zinc-blende GaN [F-43m] by B3LYP → computed band-gap energy 3.5 eV; vs measured: band gap = 3.3 eV (zincblende, low temperature)
Ag<sub>3</sub>SbO<sub>4</sub> [P-43n] by PBEsol → computed band-gap energy 0.0 eV
Ga<sub>2</sub>AlAs<sub>3</sub> [P3m1], +1.5% (0001) biaxial strain by GW (G0W0 from PBE) → computed band-gap energy 1.1 eV
Mn<sub>2</sub>SiTeO<sub>7</sub> [Cm] by PBEsol → computed band-gap energy 1.0 eV
ZrTiSe<sub>2</sub>Te<sub>2</sub> [P2/m], ε<sub>biax</sub> = -2.4% in the (001) plane, all other strains zero by PBE+D3(BJ) → computed band-gap energy 0.0 eV
WS<sub>2</sub>, two-dimensional (2D) nanosheet, uniaxially strained in-plane by +0.5%, normal to a shortest lattice vector by PBE → computed band-gap energy 1.9 eV
Ge2BiInS5 [P3m1] by r²SCAN+rVV10+SOC → computed band-gap energy 0.0 eV
CuAu-ordered AlGaN<sub>2</sub> by PBEsol → computed band-gap energy 2.6 eV
AlBr<sub>3</sub> [R-3] by rev-vdW-DF2 → computed band-gap energy 3.7 eV
LiSrAlF<sub>6</sub> [P312], constrained to the LiCaAlF<sub>6</sub> lattice by GW (G0W0 from PBEsol) → computed band-gap energy 12.0 eV; vs measured: unstrained LiSrAlF6 (P-31c): optical gap = 10.4 eV (optical absorption edge)
cubic diamond (C) by HSE06 → computed band-gap energy 5.3 eV; vs measured: band gap = 5.47 eV (diamond II)
InGa<sub>2</sub>AlP<sub>4</sub> [Cm] by TPSS → computed band-gap energy 1.5 eV